DFT results

PET-OMat-S (machine-learned potential) run on V3CrO8 [C2/m], +3% biaxial strain in the (100) plane finished: V/N = 11 Å^3/atom
DFT-PBE run on indium gallium arsenide (InGa5As6) [#8] finished: V/N = 25 Å^3/atom